Mg4Hg3O7 (I4/mmm) was studied in PET-OMAD-S (machine-learned potential), where its lowest optical phonon at the zone centre (negative if imaginary) equals 17.90 cm⁻¹. Within r2SCAN, ScZrP (P4/nmm) is found to have a density of 4.860 g/cm³, a mean distance to the nearest neighbour of 2.724 Å, a lattice constant a of 3.942 Å, a lattice constant c of 7.351 Å and a mean distance from the Zr site to its 8 nearest neighbours of 2.800 Å. Within HSE06, Ti2RhPtGe2 (P-6m2) is found to have a bulk modulus of 189 GPa. Within TM, Cu2NiSnO4 (P2/m) is found to have a largest spin moment on one atom of 1.597 μB. Within PBEsol, In6P4SbAs (Cm) is found to have a longitudinal speed of sound in a polycrystal of 4.340 km/s, a transverse speed of sound in a polycrystal of 2.343 km/s and an elastic Debye temperature of 258.7 K. Within r2SCAN, GaAl5Sb3As3 (P3m1) is found to have a formation energy of -0.37 eV/atom. Mg2HgZnTe4 (P3m1) was studied in TPSS, where its computed band gap equals 0.85 eV. Within DD-RSH-CAM, Rb3LaCl6 (C2/m) is found to have a computed band gap of 8.80 eV.